InGaZnO4 (amorphous, low density, 4.75 g/cm³), In atom (neighbours O at 2.04, 2.09 and 2.18 Å; nearest metal Zn at 2.77 Å; 3.41 Å from the defect) with the most spin in its sphere at an O vacancy holding one H (charge 0; as H on metal; the missing O was bonded to 2 In and 1 Ga; nearest metals Ga at 1.7 Å, In at 1.9 Å, Ga at 3.3 Å, In at 3.4 Å and Zn at 3.7 Å) | LAK on r2SCAN geometries (remark: a learned potential made the glass; this form is never the stable one in HSE06) | s-orbital spin population in the atom's PAW sphere 0.208 electrons | np↑ − np↓ within the atomic PAW sphere 0.101 electrons | d-orbital spin population in the atom's PAW sphere -0.010 electrons